## rhombohedral KHF2 (R-3m)
HSE06 results
heat of formation: -2.37 eV per atom
experiment: KHF2 (tetragonal, I4/mcm): formation enthalpy = -2.412 eV/atom (298 K)